Within GFN1-xTB (tight binding), monoclinic Ga2AlAs2P (Cm) is found to have a mixing enthalpy with respect to Cmc21 Ga2AlP3 and Cmc21 Ga2AlAs3 of -20.02 meV atom⁻¹.